Relaxed structures from a DFT study of these cases:
- C on Si's site with added H near the interface of HfO2 on Si(001)
- C on Si's site near the interface of HfO2 on Si(001)

They can include metastable forms and reference structures, such as a clean host or a free molecule. Learned potentials proposed many of the starting structures, and made any amorphous part.

A periodic cell (CH5Hf39O90Si103, charge +3), relaxed in r2SCAN:
238
Lattice="10.8885 0 0 0 10.8885 0 -0.3885 -0.5417 31.6355" pbc="T T T"
O 1.329 9.301 0.192
O 1.179 4.1 0.323
Si 7.647 8.37 0.392
Si 0.169 10.441 0.39
Si 5.375 10.701 0.428
Si 2.411 3.046 0.538
Si 7.451 3.145 0.749
Si 5.839 4.941 0.722
Si 10.866 5.16 0.651
Si 2.404 8.173 0.685
Si 1.239 1.278 1.685
Si 9.335 9.453 1.713
Si 6.534 1.312 1.868
Si 9.298 3.998 1.939
Si 3.985 4.076 1.943
Si 6.696 6.766 1.903
Si 3.935 9.472 1.873
Si 1.145 6.712 1.982
Si 8.01 -0.052 3.121
Si 10.73 2.569 3.145
Si 2.549 -0.029 3.175
Si 5.278 8.088 3.229
Si 10.63 8.118 3.208
Si 5.208 2.618 3.304
Si 2.586 5.399 3.28
Si 8.046 5.437 3.306
Si 9.333 1.292 4.539
Si 1.168 3.993 4.534
Si 1.14 9.504 4.529
Si 6.641 9.496 4.532
Si 3.838 1.291 4.639
Si 6.602 4.048 4.585
Si 3.893 6.788 4.626
Si 9.354 6.791 4.662
Si 5.261 -0.078 5.93
Si 10.674 -0.059 5.927
Si 7.986 2.663 5.916
Si 10.736 5.369 5.934
Si 2.497 8.138 5.926
Si 2.49 2.664 5.973
Si 5.245 5.393 5.963
Si 7.957 8.145 5.96
Si 1.091 1.329 7.304
Si 6.585 1.329 7.277
Si 3.851 4.048 7.308
Si 9.323 4.048 7.272
Si 1.155 6.767 7.303
Si 6.583 6.793 7.301
Si 3.866 9.48 7.284
Si 9.301 9.51 7.313
Si 2.492 -0.049 8.612
Si 7.973 5.418 8.624
Si 7.933 -0.028 8.677
Si 5.228 2.679 8.659
Si 10.643 2.688 8.692
Si 2.51 5.402 8.687
Si 5.206 8.108 8.681
Si 10.662 8.12 8.659
Si 3.806 1.322 9.975
Si 1.126 4.054 10.041
Si 6.592 4.095 9.968
Si 9.293 6.77 10.021
Si 1.137 9.504 9.982
Si 6.537 9.514 10.023
Si 9.236 1.368 10.05
Si 3.87 6.739 10.064
Si 10.666 -0.008 11.327
Si 5.137 -0.026 11.375
Si 2.49 2.659 11.395
Si 7.862 2.753 11.415
Si 5.24 5.336 11.427
Si 10.664 5.416 11.408
Si 2.49 8.133 11.355
Si 7.885 8.105 11.364
Si 9.255 9.536 12.6
Si 6.295 1.525 12.703
Si 1.208 6.746 12.729
Si 1.093 1.334 12.753
Si 3.98 3.842 12.795
Si 9.296 4.067 12.779
Si 6.526 6.773 12.788
Si 3.792 9.489 12.751
Si 7.843 0.125 13.801
C 5.039 2.533 13.844
Si 10.665 8.188 13.959
Si 2.491 0.017 14.131
Si 2.66 5.349 14.09
Si 10.699 2.752 14.165
Si 7.978 5.472 14.154
Si 5.145 8.13 14.153
H 5.71 3.2 14.479
Si 4.012 1.517 15.196
Si 6.594 9.652 15.159
Si 9.17 1.346 15.277
Si 1.099 9.476 15.436
Si 1.239 4.127 15.493
Si 9.419 6.842 15.452
Si 3.864 6.747 15.626
Si 6.866 4.363 15.885
Si 10.277 -0.249 16.549
Si 8.016 8.406 16.482
Si 5.426 0.181 16.617
Si 0.306 5.909 16.74
Si 1.948 7.663 16.665
Si 7.708 2.345 16.828
Si 2.904 2.98 16.768
O 6.508 1.286 17.232
Si 5.063 5.303 17.161
O 9.126 9.524 17.176
O 6.848 7.719 17.329
O 4.023 4.027 17.443
O 4.675 10.206 17.759
O 10.563 0.449 17.996
H 8.422 2.819 18.038
O 2.346 2.165 18.051
H 2.17 8.061 18.07
O -0.007 5.423 18.232
O 5.664 5.776 18.592
Hf 6.01 7.958 19.184
Hf 9.273 10.219 19.316
Hf 1.046 1.413 19.42
O 7.8 8.911 19.405
O 1.679 10.301 19.489
O 3.93 7.907 19.555
Hf 3.687 10.035 19.621
O 10.612 2.841 19.742
O 8.583 6.112 19.826
O 8.11 0.877 19.852
O 4.374 1.079 19.987
O 6.053 3.022 20.019
Hf 10.139 4.844 19.995
Hf 4.042 3.171 20.311
O 10.185 8.721 20.276
O 2.562 4.558 20.475
Hf 6.898 4.918 20.531
O 5.556 9.708 20.456
O 8.566 3.751 20.713
O 10.53 0.373 20.754
Hf 6.289 0.846 20.776
O 6.581 7.098 20.841
O 2.14 2.003 21.018
O 4.882 5.045 21.127
Hf 3.356 6.607 21.145
Hf 8.479 7.852 21.202
Hf 9.253 1.97 21.4
O 0.411 5.271 21.533
Hf 0.905 9.569 21.453
O 1.565 7.634 21.578
O 2.971 10.072 21.575
O 7.654 9.866 21.867
O 7.339 1.895 22.19
O 4.138 2.831 22.294
Hf 1.694 3.799 22.282
O 4.441 7.692 22.306
O 9.185 6.305 22.397
O -0.178 2.81 22.543
O 5.281 0.37 22.62
O 6.967 4.874 22.554
Hf 3.24 0.814 22.738
O 10.195 8.707 22.802
Hf 5.755 9.073 22.782
O 3.074 5.429 22.935
Hf 0.204 6.751 23.003
O 1.112 -0.274 23.25
Hf 5.061 4.515 23.277
O 7.492 7.957 23.273
O 9.286 0.753 23.367
O 2.081 2.232 23.65
Hf 8.668 9.752 23.727
Hf 7.895 5.998 24.034
Hf 0.26 1.462 24.086
Hf 6.815 1.478 24.111
O 0.901 5.022 24.055
O 1.663 7.713 24.344
O 6.738 10.346 24.44
O 3.343 -0.301 24.475
O 6.039 3.242 24.48
O 5.777 5.996 24.513
O 5.038 8.572 24.743
O 9.971 6.644 24.832
Hf 2.651 5.982 24.955
O 3.705 4.23 25.089
O 8.595 4.406 25.215
Hf 1.696 9.556 25.269
O 0.303 2.843 25.539
O 5.143 1.306 25.563
O 8.05 1.502 25.748
O 8.932 9.598 25.703
O 0.77 0.38 25.791
Hf 10.56 4.779 25.767
O 7.696 7.015 25.866
Hf 4.825 10.252 25.894
Hf 5.72 7.236 26.114
Hf 4.434 2.979 26.399
O 1.449 5.638 26.548
O 3.697 6.825 26.488
Hf 9.454 7.747 26.58
Hf 7.833 3.282 26.837
O 0.401 8.682 26.753
O 3.099 9.468 26.784
O 5.971 4.19 26.913
O 6.274 9.181 27.047
Hf 8.06 -0.147 27.302
O 2.558 2.681 27.338
Hf 0.526 1.811 27.361
O 9.813 3.359 27.356
O 9.939 5.967 27.512
O 4.538 0.311 27.929
O 9.866 0.477 27.864
O 7.123 1.684 27.987
Hf 2.359 6.65 28.118
O 6.158 6.719 28.125
O 8.934 8.88 28.216
O 1.476 0.204 28.556
O 7.864 4.303 28.747
O 3.712 5.285 28.682
Hf -0.024 9.702 28.682
O 4.772 2.94 28.782
Hf 3.167 9.915 28.798
Hf 5.897 4.876 28.889
Hf 10.126 4.599 29.016
O 1.695 8.448 29.02
O 0.577 2.959 29.094
Hf 2.555 3.61 29.146
O 6.988 -0.451 29.192
O 1.236 5.35 29.193
Hf 6.424 8.472 29.164
Hf 5.678 1.15 29.263
O 4.452 8.464 29.274
O 7.512 7.343 30.514
O 10.23 10.21 30.519
O 4.467 -0.018 30.665
O 2.802 2.434 30.761
O 5.372 4.844 30.814
H 7.295 2.255 30.916
O 9.781 5.087 30.922
H 2.666 6.946 31.173
O 6.119 9.02 31.63

A periodic cell (CH5Hf39O90Si103, net moment 1 μB), relaxed in r2SCAN:
238
Lattice="10.8885 0 0 0 10.8885 0 -0.3885 -0.5417 31.6355" pbc="T T T"
O 1.294 9.29 0.151
O 1.182 4.105 0.263
Si 7.621 8.347 0.363
Si 0.149 10.444 0.396
Si 5.343 10.685 0.411
Si 2.403 3.036 0.516
Si 10.864 5.15 0.645
Si 7.428 3.137 0.725
Si 5.813 4.933 0.715
Si 2.372 8.173 0.672
Si 1.234 1.271 1.661
Si 9.31 9.433 1.679
Si 6.521 1.293 1.835
Si 9.294 3.979 1.905
Si 3.965 4.053 1.921
Si 6.685 6.753 1.879
Si 3.914 9.457 1.855
Si 1.134 6.698 1.967
Si 10.714 2.551 3.125
Si 7.994 10.816 3.099
Si 2.538 -0.036 3.16
Si 5.264 8.075 3.208
Si 10.61 8.1 3.19
Si 5.201 2.603 3.282
Si 2.574 5.384 3.266
Si 8.038 5.42 3.277
Si 9.342 1.248 4.522
Si 1.176 3.955 4.52
Si 1.144 9.469 4.505
Si 6.646 9.458 4.515
Si 3.855 1.251 4.626
Si 6.621 4.009 4.562
Si 3.903 6.747 4.608
Si 9.367 6.745 4.645
Si 10.68 -0.096 5.907
Si 2.498 2.628 5.95
Si 7.996 2.629 5.895
Si 10.741 5.333 5.918
Si 5.258 5.356 5.939
Si 2.503 8.104 5.903
Si 7.964 8.105 5.933
Si 5.269 10.774 5.916
Si 1.128 1.263 7.291
Si 6.624 1.267 7.267
Si 3.889 3.987 7.292
Si 9.363 3.982 7.269
Si 1.189 6.708 7.289
Si 6.616 6.73 7.287
Si 3.891 9.416 7.275
Si 9.334 9.441 7.296
Si 2.518 -0.105 8.601
Si 5.258 2.616 8.639
Si 8.002 5.36 8.601
Si 10.693 8.063 8.64
Si 7.966 -0.094 8.651
Si 10.685 2.627 8.677
Si 2.543 5.348 8.662
Si 5.229 8.045 8.662
Si 3.862 1.236 9.972
Si 9.301 1.272 10.032
Si 1.198 3.974 10.033
Si 6.645 4.012 9.955
Si 9.347 6.69 10.004
Si 1.183 9.425 9.982
Si 6.587 9.428 10.004
Si 3.903 6.666 10.061
Si 10.718 -0.086 11.329
Si 7.928 8.023 11.332
Si 5.196 -0.108 11.355
Si 2.566 2.59 11.393
Si 7.932 2.664 11.373
Si 5.278 5.258 11.397
Si 10.726 5.341 11.374
Si 2.53 8.067 11.364
Si 9.304 9.434 12.584
Si 6.378 1.436 12.683
Si 9.359 3.991 12.735
Si 1.251 6.659 12.732
Si 1.171 1.255 12.754
Si 4.079 3.746 12.808
Si 6.591 6.662 12.753
Si 3.858 9.414 12.765
Si 7.895 0.024 13.78
C 5.216 2.51 13.85
Si 10.656 8.064 13.969
Si 2.575 -0.03 14.149
Si -0.13 2.675 14.132
Si 7.914 5.241 14.104
Si 2.72 5.256 14.077
Si 5.206 8.015 14.119
Si 6.365 3.568 14.994
Si 6.658 9.524 15.147
Si 9.223 1.269 15.243
Si 4.149 1.491 15.25
Si 9.359 6.666 15.417
Si 1.126 9.403 15.408
Si 1.301 4.051 15.504
Si 3.902 6.659 15.616
Si 8.066 8.3 16.478
Si 10.31 10.571 16.529
Si 5.517 0.025 16.632
Si 7.548 2.261 16.557
Si 1.957 7.572 16.619
H 6.334 4.882 16.73
Si 0.296 5.833 16.675
Si 3 2.982 16.792
O 9.176 9.449 17.187
O 6.655 1.056 17.281
Si 5.053 5.362 17.312
O 6.917 7.682 17.416
H 8.062 3.164 17.622
O 4.046 4.037 17.623
O 4.838 10.042 17.855
O 10.562 0.451 17.968
H 2.167 7.95 18.036
O 2.377 2.166 18.068
O -0.033 5.434 18.207
O 5.487 5.952 18.769
Hf 5.944 8.088 19.141
Hf 9.229 10.293 19.278
Hf 1.003 1.473 19.381
O 7.727 9.046 19.428
O 1.655 10.366 19.499
O 3.857 8.03 19.61
Hf 3.655 10.123 19.64
O 10.573 2.907 19.732
O 8.55 6.222 19.85
O 8.089 0.967 19.862
O 4.364 1.167 19.952
O 6.01 3.134 20.035
Hf 10.097 4.925 19.957
Hf 3.997 3.261 20.244
O 10.134 8.811 20.27
O 2.525 4.65 20.46
Hf 6.841 5.04 20.528
O 5.49 9.805 20.561
O 10.497 0.45 20.741
O 8.515 3.843 20.674
Hf 6.265 0.938 20.774
O 6.528 7.241 20.849
O 2.099 2.076 20.99
Hf 3.329 6.694 21.137
O 4.835 5.131 21.165
Hf 8.426 7.942 21.191
Hf 9.218 2.067 21.362
Hf 0.86 9.653 21.446
O 0.36 5.341 21.516
O 1.518 7.714 21.579
O 2.931 10.168 21.59
O 7.615 9.964 21.889
O 7.315 1.993 22.183
O 4.066 2.927 22.26
Hf 1.664 3.872 22.251
O 4.388 7.76 22.34
O 9.143 6.397 22.409
O -0.214 2.885 22.531
O 5.252 0.501 22.639
O 6.928 4.965 22.551
Hf 3.211 0.918 22.729
O 10.157 8.788 22.806
Hf 5.716 9.154 22.753
O 3.016 5.5 22.936
Hf 0.164 6.823 22.989
O 1.062 -0.198 23.252
Hf 5.009 4.59 23.264
O 7.448 8.037 23.281
O 9.234 0.834 23.383
O 2.038 2.317 23.641
Hf 8.627 9.826 23.729
Hf 7.856 6.076 24.034
Hf 0.216 1.541 24.071
Hf 6.787 1.547 24.096
O 0.852 5.099 24.052
O 1.626 7.79 24.341
O 5.98 3.297 24.445
O 6.688 10.419 24.438
O 3.307 -0.199 24.475
O 5.74 6.063 24.518
O 4.99 8.648 24.748
O 9.935 6.717 24.836
Hf 2.606 6.056 24.95
O 3.667 4.308 25.093
O 8.554 4.475 25.223
Hf 1.66 9.637 25.258
O 0.264 2.917 25.53
O 5.127 1.38 25.595
O 8.873 9.667 25.71
O 0.728 0.459 25.781
O 8.005 1.565 25.762
Hf 10.524 4.856 25.767
O 7.659 7.09 25.867
Hf 4.786 10.324 25.893
Hf 5.682 7.312 26.107
Hf 4.402 3.052 26.4
O 3.664 6.892 26.484
O 1.416 5.715 26.552
Hf 9.421 7.818 26.579
O 0.354 8.769 26.727
Hf 7.811 3.332 26.85
O 3.055 9.546 26.775
O 5.956 4.24 26.905
O 6.23 9.242 27.055
Hf 8.018 -0.095 27.318
O 2.523 2.74 27.331
Hf 0.491 1.874 27.351
O 9.79 3.428 27.355
O 9.905 6.04 27.516
O 4.507 0.356 27.945
O 9.828 0.546 27.865
O 7.101 1.735 28.019
Hf 2.362 6.715 28.131
O 6.122 6.769 28.113
O 8.905 8.947 28.218
O 1.444 0.266 28.544
O 7.841 4.357 28.747
O 3.697 5.322 28.669
Hf -0.059 9.767 28.684
O 4.745 2.983 28.754
Hf 3.128 9.975 28.808
Hf 5.876 4.927 28.889
Hf 10.114 4.665 29.019
O 1.645 8.508 28.998
O 0.551 3.017 29.085
O 6.94 -0.413 29.2
Hf 2.529 3.652 29.15
O 1.223 5.407 29.186
O 4.36 8.45 29.212
Hf 6.35 8.51 29.183
Hf 5.646 1.2 29.284
O 7.467 7.336 30.467
O 10.216 10.247 30.519
O 4.419 -0.041 30.636
O 2.785 2.426 30.719
O 5.341 4.842 30.799
H 7.244 2.256 30.878
O 9.778 5.115 30.919
H 2.633 6.956 31.148
O 6.072 8.994 31.554

A periodic cell (CH5Hf39O90Si103, net moment 1 μB), relaxed in r2SCAN:
238
Lattice="10.8885 0 0 0 10.8885 0 -0.3885 -0.5417 31.6355" pbc="T T T"
O 1.317 9.357 0.158
O 1.171 4.155 0.276
Si 7.628 8.396 0.393
Si 0.149 10.49 0.395
Si 5.349 10.722 0.428
Si 2.39 3.087 0.547
Si 10.851 5.201 0.646
Si 7.425 3.189 0.745
Si 5.815 4.989 0.719
Si 2.377 8.229 0.696
Si 1.216 1.327 1.679
Si 9.312 9.497 1.697
Si 6.509 1.353 1.855
Si 9.284 4.044 1.927
Si 3.954 4.132 1.925
Si 6.675 6.81 1.899
Si 3.91 9.518 1.882
Si 1.116 6.761 1.974
Si 7.994 -0.004 3.118
Si 10.705 2.618 3.147
Si 2.529 0.032 3.18
Si 5.262 8.141 3.233
Si 10.606 8.17 3.208
Si 5.186 2.685 3.288
Si 2.564 5.459 3.279
Si 8.028 5.487 3.3
Si 1.166 4.032 4.537
Si 1.133 9.543 4.529
Si 6.644 9.533 4.536
Si 3.841 1.344 4.634
Si 9.332 1.322 4.55
Si 6.597 4.088 4.583
Si 3.888 6.826 4.631
Si 9.355 6.825 4.662
Si 5.268 -0.011 5.916
Si 10.674 -0.018 5.94
Si 7.97 2.706 5.908
Si 10.73 5.416 5.932
Si 2.496 8.191 5.928
Si 2.486 2.712 5.974
Si 5.244 5.445 5.973
Si 7.962 8.186 5.962
Si 6.617 1.346 7.302
Si 1.115 1.356 7.326
Si 3.874 4.071 7.321
Si 9.323 4.075 7.265
Si 1.176 6.793 7.308
Si 6.601 6.833 7.324
Si 3.881 9.545 7.269
Si 9.325 9.524 7.335
Si 2.527 0.001 8.637
Si 7.984 5.444 8.631
Si 7.962 -0.007 8.704
Si 5.249 2.702 8.668
Si 10.621 2.719 8.671
Si 2.527 5.439 8.687
Si 10.687 8.144 8.673
Si 5.23 8.217 8.659
Si 3.877 1.334 10.031
Si 1.115 4.068 10.01
Si 6.637 4.082 9.992
Si 3.901 6.837 10.005
Si 9.326 6.775 10.037
Si 1.185 9.521 9.998
Si 9.281 1.373 10.088
Si 6.572 9.555 10.089
Si 2.466 2.677 11.342
Si 5.302 5.478 11.311
Si 10.737 0.009 11.355
Si 10.69 5.424 11.419
Si 7.921 8.104 11.385
Si 2.534 8.168 11.376
Si 5.215 0.049 11.493
Si 7.901 2.747 11.464
Si 3.702 4.281 12.456
Si 9.33 9.517 12.605
Si 1.199 6.802 12.735
Si 1.202 1.321 12.809
Si 9.344 4.054 12.801
Si 6.612 6.713 12.823
Si 3.876 9.477 12.799
Si 6.462 1.519 12.921
Si 7.975 0.058 13.85
H 4.792 3.077 13.795
Si 10.66 8.169 13.982
Si 2.608 5.446 14.098
Si 2.628 0.016 14.205
Si -0.134 2.714 14.165
Si 7.924 5.275 14.223
Si 5.216 8.068 14.154
C 5.496 2.427 14.374
Si 6.723 9.537 15.166
Si 9.288 1.278 15.332
Si 9.458 6.689 15.409
Si 1.183 9.419 15.437
Si 4.228 1.372 15.472
Si 6.496 3.723 15.513
Si 1.335 4.047 15.492
Si 3.951 6.673 15.648
Si 8.151 8.283 16.442
Si 2.007 7.581 16.65
Si 10.372 10.548 16.567
Si 0.363 5.822 16.696
Si 5.624 -0.063 16.764
Si 7.728 2.219 16.822
Si 2.961 2.889 16.815
Si 5.141 5.062 17.077
O 9.226 9.422 17.199
O 7 7.607 17.33
O 6.743 0.995 17.401
O 3.98 3.958 17.631
O 5.008 9.851 17.949
O 10.595 0.38 18.032
H 8.384 2.875 17.979
O 2.313 2.113 18.093
H 2.163 7.997 18.062
O 0.019 5.387 18.214
O 5.802 5.633 18.466
Hf 5.989 7.971 19.014
Hf 9.25 10.197 19.307
Hf 1.026 1.358 19.43
O 7.725 8.961 19.397
O 1.692 10.248 19.541
O 3.93 7.851 19.559
Hf 3.7 9.977 19.691
O 10.62 2.812 19.769
O 8.617 6.121 19.839
O 8.125 0.876 19.881
O 4.365 1.036 19.908
O 6.019 2.973 20.027
Hf 10.156 4.829 19.955
Hf 3.993 3.149 20.217
O 10.125 8.711 20.315
Hf 6.865 4.916 20.411
O 2.513 4.529 20.465
O 8.544 3.748 20.643
O 5.506 9.69 20.611
O 6.535 7.074 20.7
O 10.519 0.349 20.776
Hf 6.285 0.855 20.763
O 2.136 1.957 21.028
O 4.848 5.027 21.031
Hf 3.363 6.591 21.125
Hf 8.392 7.81 21.152
Hf 9.243 1.982 21.371
O 0.379 5.262 21.533
Hf 0.886 9.56 21.474
O 1.553 7.625 21.572
O 2.983 10.048 21.627
O 7.634 9.895 21.879
O 7.342 1.914 22.172
O 4.091 2.857 22.241
Hf 1.691 3.791 22.266
O 4.457 7.638 22.313
O 9.171 6.341 22.411
O -0.191 2.807 22.546
O 6.933 4.936 22.473
O 5.27 0.449 22.632
Hf 3.226 0.847 22.735
Hf 5.713 9.102 22.751
O 3.068 5.408 22.922
O 10.225 8.73 22.866
Hf 0.192 6.753 22.994
Hf 5.059 4.512 23.213
O 7.433 7.947 23.216
O 1.113 -0.252 23.251
O 9.257 0.751 23.39
O 2.068 2.246 23.662
Hf 8.646 9.74 23.702
Hf 7.864 5.996 24.005
Hf 0.24 1.466 24.081
Hf 6.812 1.476 24.081
O 0.893 5.028 24.051
O 1.674 7.713 24.34
O 6.052 3.247 24.388
O 6.694 10.341 24.433
O 3.333 -0.268 24.482
O 5.754 5.98 24.505
O 4.989 8.576 24.747
O 9.965 6.645 24.833
Hf 2.649 5.97 24.941
O 3.699 4.216 25.089
O 8.573 4.413 25.203
Hf 1.687 9.562 25.26
O 0.28 2.849 25.534
O 5.145 1.337 25.573
O 8.889 9.607 25.694
O 0.758 0.389 25.789
O 8.022 1.501 25.754
Hf 10.543 4.793 25.761
O 7.678 7.042 25.825
Hf 4.816 10.269 25.884
Hf 5.701 7.244 26.09
Hf 4.393 2.975 26.421
O 1.438 5.645 26.539
O 3.687 6.818 26.482
Hf 9.438 7.764 26.561
O 0.379 8.697 26.724
Hf 7.815 3.279 26.83
O 3.083 9.479 26.778
O 5.953 4.173 26.895
O 6.255 9.189 27.043
Hf 8.035 -0.146 27.299
O 2.526 2.683 27.35
O 9.792 3.371 27.346
Hf 0.499 1.817 27.357
O 9.916 5.982 27.502
O 4.519 0.323 27.927
O 9.844 0.484 27.856
O 7.115 1.69 28.003
Hf 2.354 6.661 28.11
O 6.145 6.723 28.107
O 8.924 8.887 28.208
O 1.455 0.213 28.549
O 7.846 4.314 28.732
O 3.694 5.281 28.674
Hf -0.049 9.713 28.694
O 4.753 2.943 28.777
Hf 3.146 9.927 28.798
Hf 5.877 4.88 28.879
Hf 10.102 4.617 29.014
O 1.665 8.457 28.997
O 0.543 2.97 29.088
O 6.96 -0.453 29.185
Hf 2.517 3.619 29.161
O 1.218 5.364 29.178
O 4.403 8.439 29.238
Hf 6.383 8.472 29.172
Hf 5.662 1.157 29.272
O 7.491 7.368 30.505
O 10.211 10.249 30.509
O 4.434 -0.028 30.638
O 2.773 2.441 30.755
O 5.374 4.875 30.795
H 7.245 2.3 30.899
O 9.77 5.127 30.902
H 2.646 7.003 31.182
O 6.082 9.033 31.592

A periodic cell (CH5Hf39O90Si103, charge +1), relaxed in r2SCAN:
238
Lattice="10.8885 0 0 0 10.8885 0 -0.3885 -0.5417 31.6355" pbc="T T T"
O 1.305 9.33 0.156
O 1.189 4.145 0.268
Si 7.618 8.37 0.376
Si 0.146 10.47 0.405
Si 5.337 10.697 0.421
Si 2.401 3.068 0.544
Si 7.422 3.165 0.737
Si 5.812 4.965 0.722
Si 10.863 5.182 0.656
Si 2.369 8.205 0.696
Si 1.224 1.304 1.679
Si 9.305 9.466 1.693
Si 6.509 1.324 1.846
Si 9.289 4.014 1.918
Si 3.962 4.095 1.94
Si 6.678 6.784 1.895
Si 3.908 9.489 1.881
Si 1.123 6.735 1.987
Si 7.989 -0.034 3.115
Si 10.709 2.591 3.146
Si 2.533 0.004 3.183
Si 5.264 8.111 3.232
Si 10.605 8.141 3.215
Si 5.198 2.644 3.304
Si 2.57 5.427 3.288
Si 8.035 5.457 3.296
Si 9.336 1.291 4.546
Si 1.171 3.997 4.543
Si 1.139 9.512 4.535
Si 6.644 9.5 4.539
Si 6.617 4.055 4.593
Si 3.898 6.792 4.636
Si 3.849 1.296 4.65
Si 9.36 6.787 4.669
Si 5.268 -0.067 5.942
Si 10.677 -0.047 5.938
Si 7.996 2.675 5.926
Si 10.739 5.379 5.944
Si 2.503 8.152 5.936
Si 2.494 2.675 5.979
Si 5.254 5.409 5.976
Si 7.962 8.152 5.962
Si 1.124 1.315 7.329
Si 6.62 1.315 7.298
Si 3.882 4.036 7.325
Si 9.362 4.032 7.303
Si 1.186 6.754 7.319
Si 6.612 6.793 7.329
Si 3.89 9.47 7.31
Si 9.329 9.491 7.328
Si 2.523 -0.046 8.641
Si 7.997 5.413 8.634
Si 7.964 -0.039 8.689
Si 5.255 2.667 8.671
Si 10.685 2.684 8.722
Si 2.54 5.398 8.701
Si 5.232 8.118 8.716
Si 10.69 8.111 8.668
Si 3.865 1.299 10.02
Si 6.637 4.065 9.989
Si 9.341 6.745 10.037
Si 1.183 9.474 10.006
Si 9.292 1.33 10.074
Si 1.2 4.029 10.089
Si 3.91 6.716 10.094
Si 6.582 9.516 10.074
Si 10.722 -0.032 11.352
Si 7.916 2.727 11.42
Si 5.281 5.31 11.444
Si 10.709 5.396 11.42
Si 2.537 8.12 11.384
Si 7.925 8.08 11.371
Si 5.204 0.008 11.451
Si 2.587 2.656 11.456
Si 9.303 9.498 12.609
Si 1.178 1.301 12.779
Si 6.369 1.584 12.817
Si 9.332 4.044 12.782
Si 1.248 6.722 12.751
Si 6.598 6.71 12.797
Si 3.862 9.464 12.79
Si 4.089 3.829 12.902
Si 7.886 0.092 13.802
Si 10.67 8.128 13.981
Si -0.141 2.713 14.14
C 5.229 2.675 14.062
Si 2.694 5.319 14.115
Si 5.194 8.054 14.147
Si 2.582 0.01 14.17
Si 7.91 5.3 14.18
Si 6.668 9.563 15.148
Si 9.239 1.295 15.264
Si 4.137 1.503 15.314
Si 6.327 3.809 15.323
Si 9.414 6.696 15.414
Si 1.15 9.434 15.43
Si 1.28 4.062 15.516
Si 3.902 6.692 15.66
Si 8.107 8.312 16.417
Si 10.328 10.587 16.529
Si 7.589 2.285 16.593
Si 5.533 0.025 16.667
Si 0.315 5.844 16.707
Si 1.956 7.602 16.66
Si 2.911 2.919 16.812
Si 5.092 5.098 17.056
O 9.21 9.433 17.187
O 6.67 1.076 17.303
O 6.961 7.668 17.34
O 3.953 3.973 17.627
H 8.177 3.014 17.77
O 4.888 9.999 17.892
O 10.55 0.42 18.003
O 2.336 2.111 18.119
H 2.111 8.012 18.075
O -0.007 5.396 18.231
O 5.805 5.62 18.44
H 7.953 1.688 19.043
Hf 5.953 8.013 19.015
Hf 9.28 10.141 19.265
Hf 0.991 1.385 19.415
O 7.695 9.024 19.392
O 3.9 7.882 19.535
O 1.63 10.277 19.544
O 8.068 0.999 19.722
Hf 3.646 10 19.658
O 10.576 2.819 19.778
O 8.6 6.134 19.848
O 4.309 1.051 19.994
O 5.994 2.961 20.027
Hf 10.138 4.842 19.965
Hf 3.96 3.174 20.193
O 10.126 8.686 20.262
Hf 6.836 4.923 20.387
O 2.485 4.557 20.456
O 8.511 3.742 20.627
O 5.466 9.7 20.575
O 6.519 7.095 20.661
O 10.416 0.356 20.754
Hf 6.198 0.836 20.835
O 2.063 1.976 21.032
O 4.825 5.046 20.999
Hf 3.33 6.607 21.104
Hf 8.377 7.81 21.134
Hf 9.266 2.022 21.447
O 0.363 5.284 21.539
Hf 0.868 9.579 21.478
O 1.533 7.651 21.562
O 2.951 10.055 21.613
O 7.618 10.023 21.815
O 7.339 1.909 22.172
O 4.026 2.902 22.225
Hf 1.693 3.827 22.281
O 4.444 7.647 22.289
O 6.911 4.975 22.45
O 9.152 6.367 22.409
O 5.224 0.472 22.635
O -0.219 2.863 22.578
Hf 3.173 0.87 22.718
O 10.189 8.759 22.818
Hf 5.669 9.113 22.76
O 3.048 5.448 22.909
Hf 0.178 6.777 22.996
O 7.411 8.004 23.146
O 1.092 -0.208 23.233
Hf 5.037 4.555 23.198
O 9.263 0.794 23.398
O 2.045 2.276 23.669
Hf 8.618 9.784 23.675
Hf 7.851 6.018 24.004
Hf 0.233 1.498 24.122
Hf 6.811 1.515 24.11
O 0.884 5.058 24.055
O 6.009 3.271 24.346
O 1.656 7.75 24.325
O 6.689 10.374 24.398
O 3.316 -0.225 24.477
O 5.751 6.017 24.492
O 4.973 8.616 24.729
O 9.955 6.675 24.823
Hf 2.636 6.007 24.949
O 3.688 4.26 25.087
O 8.556 4.449 25.208
Hf 1.676 9.588 25.273
O 5.159 1.368 25.598
O 0.282 2.89 25.555
O 8.887 9.653 25.662
O 0.757 0.423 25.797
O 8.022 1.545 25.756
Hf 10.535 4.833 25.774
O 7.669 7.11 25.779
Hf 4.787 10.305 25.896
Hf 5.695 7.282 26.089
Hf 4.389 3.016 26.425
O 1.431 5.697 26.545
O 3.682 6.862 26.472
Hf 9.433 7.806 26.549
O 0.367 8.733 26.712
O 3.065 9.518 26.78
Hf 7.821 3.312 26.867
O 5.96 4.2 26.888
O 6.232 9.216 27.027
Hf 8.032 -0.122 27.304
Hf 0.501 1.853 27.381
O 2.526 2.718 27.359
O 9.799 3.42 27.358
O 9.899 6.027 27.498
O 4.508 0.341 27.939
O 9.836 0.522 27.859
O 7.117 1.708 28.014
Hf 2.379 6.707 28.126
O 6.152 6.746 28.087
O 8.914 8.93 28.187
O 1.447 0.245 28.555
O 7.842 4.34 28.744
O 3.705 5.303 28.661
Hf -0.057 9.745 28.701
O 4.76 2.964 28.763
Hf 3.137 9.96 28.828
Hf 5.875 4.906 28.888
Hf 10.119 4.667 29.026
O 1.646 8.494 28.995
O 0.549 3.009 29.098
O 6.941 -0.444 29.175
Hf 2.526 3.648 29.175
O 1.228 5.404 29.176
O 4.355 8.411 29.188
Hf 6.348 8.484 29.179
Hf 5.66 1.176 29.284
O 7.466 7.35 30.477
O 10.21 10.247 30.517
O 4.413 -0.06 30.619
O 2.787 2.441 30.745
O 5.354 4.862 30.796
H 7.228 2.278 30.885
O 9.786 5.135 30.915
H 2.634 6.982 31.175
O 6.063 9.006 31.554
